Calculated properties

compound & space group & system & theory & remark & ΔE$_{sub}$ [eV] \\
\hline
Y$_3$Cu$_3$Sb$_4$ & I-43d, cubic & As incorporated on the Sb sublattice (As$_{Sb}$), 1 of 16 replaced & r2SCAN+SOC & doubtful: it includes the strain energy of another functional's geometry & -0.2 \\
VGa2Al8 & P-1 & Tl substituting for Ga, 1 in 6 & r2SCAN+SOC & doubtful: it includes the strain energy of another functional's geometry & 1.3 \\